Calculated properties

formula & symmetry & case & method & remark & result \\
\hline
WO$_3$ & P2$_1$/c, #14 & Ir replacing W & r²SCAN & the spin is unsure & local moment on the Ir atom (charge +2, in its PAW sphere) 0.36 μB; local moment on the Ir atom (charge +1, in its PAW sphere) 0.83 μB; local moment on the Ir atom (charge 0, in its PAW sphere) 1.28 μB; local moment on the Ir atom (charge -1, in its PAW sphere) 0.93 μB \\
Ge(001)-(2×1):Cl surface, apart from the reacting sites & - & reaction CH3* + H* → CH4(g) (recombinative desorption) at the two atoms of one dimer (Ge-CH3 and Ge-H), 2.56 nm² cell & transition-state theory on RPBE//r2SCAN+rVV10 & r2SCAN+rVV10 missed its lab check on barriers & log10 of the rate constant of crossing the barrier in s⁻¹ (from the start of the path, 300 °C) -4.4; log10 of the rate constant of crossing the barrier in s⁻¹ (from the start of the path, 400 °C) -1.7; log10 of the rate constant of crossing the barrier in s⁻¹ (from the start of the path, 500 °C) 0.3 \\